First-principles data

| crystal | symmetry | case | functional | remark | substitution energy E_sub [eV] |
|---|---|---|---|---|---|
| hexagonal Zr₆IrSn₂ | P6̄2m, no. 189 | substitutional arsenic impurity at the tin site, substitution level 1/6 | N12 | doubtful: it includes the strain energy of another functional's geometry | -0.94 |
| monoclinic Ag₆Zn₆Sn | C2/m, no. 12 | substitutional gallium impurity at the zinc site (site 1 of 2), substitution level 1/12 | PET-OMAD-S (machine-learned potential) | - | 0.09 |
| rock-salt tantalum carbide | - | substitutional palladium impurity at the tantalum site, substitution level 1/16 | r2SCAN | doubtful | 5.09 |
| rhombohedral InBiO₂ | R3̄m, no. 166 | substitutional cadmium impurity at the indium site, substitution level 1/7 | r2SCAN | doubtful | 0.98 |
| minium (lead(II,IV) oxide) | - | substitutional silver impurity at the lead site (6-fold site), substitution level 1/12 | r2SCAN+rVV10 | - | 3.85 |
| orthorhombic SrZn₂O₃ | Immm, no. 71 | substitutional gallium impurity at the zinc site, substitution level 1/18 | PBEsol | - | 0.03 |
| Pt2SSe | P-4m2 | Cl substituting for S, 1 in 8 | HSE06 | doubtful: it includes the strain energy of another functional's geometry | 1.86 |
| tetragonal NbPt₁₂Zn₃ | P4/mmm, no. 123 | substitutional aluminum impurity at the platinum site (site 1 of 5), substitution level 1/24 | PET-MAD-S 1.6 (machine-learned potential) | - | 0.08 |
| rhombohedral TiMo₅Al₂ | R3̄m, no. 166 | substitutional gallium impurity at the aluminum site, substitution level 1/8 | optB86b-vdW | doubtful: it includes the strain energy of another functional's geometry | 0.21 |
| tetragonal PtAg₈ | I4/mmm, no. 139 | substitutional lithium impurity at the silver site (next to 10 Ag and 2 Pt), substitution level 1/24 | r2SCAN+SOC | doubtful: it includes the strain energy of another functional's geometry | -0.63 |
| tetragonal GeSe₂ (germanium diselenide) | I4̄2d, no. 122 | substitutional lead impurity at the germanium site, substitution level 1/10 | r2SCAN | - | 0.61 |
| orthorhombic WPt | Amm2, no. 38 | substitutional palladium impurity at the platinum site (next to 4 Pt and 8 W), substitution level 1/18 | LDA | doubtful: it includes the strain energy of another functional's geometry | 0.46 |
| monoclinic ZnAl₃ | C2/m, no. 12 | substitutional cadmium impurity at the zinc site, substitution level 1/9 | r2SCAN | - | 0.43 |
| monoclinic La₄IrO₇ | C2/m, no. 12 | substitutional barium impurity at the lanthanum site (8-fold site), substitution level 1/12 | r2SCAN | doubtful: two programs disagree under PBEsol | 3.04 |
| tetragonal CaAg₂GaS₄ | I4̄2m, no. 121 | substitutional tellurium impurity at the sulfur site, substitution level 1/16 | r2SCAN+D3(BJ) | doubtful: it includes the strain energy of another functional's geometry | 0.98 |
| ScNi2Al2 | P4/nmm | Lu substituting for Sc, 1 in 8 | HSE06 | doubtful: it includes the strain energy of another functional's geometry | -0.12 |
| triclinic Mg₁₃Ag₂ | P1̄, no. 2 | substitutional lithium impurity at the silver site, substitution level 1/6 | mBEEF | doubtful: it includes the strain energy of another functional's geometry | 0.55 |
| Ti2NbB4 | Immm | Sn substituting for Nb, 1 in 5 | SevenNet-0 (machine-learned potential) | - | 3.49 |
| cubic Ti₃Pt | Pm3̄n, no. 223 | substitutional germanium impurity at the titanium site, substitution level 1/24 | PBEsol | - | -0.23 |
| tetragonal MnCo₄Ge₆ | I4̄2m, no. 121 | substitutional gallium impurity at the germanium site (4-fold site), substitution level 1/18 | MACE-MPA-0 (machine-learned potential) | - | -0.04 |
| hexagonal NbSe₂ (niobium diselenide) | P6₃/mmc, no. 194 | substitutional phosphorus impurity at the selenium site (site 2 of 2), substitution level 1/32 | PET-MAD-S 1.6 (machine-learned potential) | doubtful: it includes the strain energy of another functional's geometry | 1.13 |
| RuAl2 | I4/mmm | V substituting for Al, 1 in 18 | PBEsol | - | 1.52 |
| monoclinic WMo₃Se₆Te₂ | Cm, no. 8 | substitutional phosphorus impurity at the selenium site (site 6 of 6), substitution level 1/12 | rVV10 | - | 0.94 |
| MnP-type palladium monosilicide | - | substitutional copper impurity at the palladium site, substitution level 1/16 | SOGGA | doubtful: it includes the strain energy of another functional's geometry | 1.43 |